First-principles data

## tetragonal Ni4Cd3Al (I4/mmm)
hybrid DFT (HSE06) results
remark: doubtful
bulk modulus: 128 GPa

## trigonal CoNiCu (P3m1)
DFT-LDA results
remark: doubtful: it includes the strain energy of another functional's geometry
ΔE relative to P4/nmm: 52.74 meV/atom

## rhombohedral Fe2Co2In (R-3m)
DFT (r2SCAN) results
net magnetization: 1.81 μB/atom

## rhombohedral TaSe2 (R-3m)
rev-vdW-DF2 results
N(E) within ~0.2 eV of EF: 0.548 states/eV per atom
⟨vF⟩: 4.978 10⁵ m/s